Crystal & Space group & Case & Theory & Remark & Result \\
\hline
Al$_2$Ga$_3$AsSb$_4$ (100) surface & #44 & thickness t = 8.6 Å & HSE06 & - & E$_{vac}$ − E$_{CBM}$ 3.90 eV \\
aluminum thiophosphate & #112 & Zn$_{Al}$, 1 in every 4 substituted & r2SCANh & doubtful: the moment doesn't fit the electron count, so bands are partly filled on this k-mesh & calculated largest gap near E$_F$ 2.973 eV; calculated occupied-unoccupied gap 0.000 eV; M$_{tot}$ per cell 0.748 Bohr magnetons; highest spin magnetic moment among all atomic sites 0.070 Bohr magnetons \\